Simulation summary

* p(2×1)-O/Mo(110) (0.5 ML, threefold hollow), F atom (bonded to 3 Mo of the surface) of adsorbed atomic F, surface coverage 0.89 nm⁻²: r2SCAN+rVV10 shortest F–Mo bond length to the surface 2.10 Å, longest adsorbate–surface F–Mo bond 2.31 Å, height h above the top non-H atom of the adsorbate-free slab 0.3 Å